Simulation summary

Interstitial H in GaGeTe (space group R-3m) was studied in r2SCAN+rVV10 with HSE06 band edges, where its (+/−) defect level above the top of the valence band equals 0.17 eV and its (+/−) defect level below the bottom of the conduction band equals 0.72 eV.